Computed values

YSc3InN5 (I4mm), (110) surface, 6.9 Å film
functional: DFT (LDA)
VBM depth below vacuum: 3.85 eV

monoclinic cobalt monogermanide (C2/m, No. 12), (100) slab, 17.1 Å thick
functional: MS2
work function φ: 4.57 eV